First-principles data

According to DFT (PBEsol), SrScAs (P4/nmm) has a bulk modulus of 23 GPa.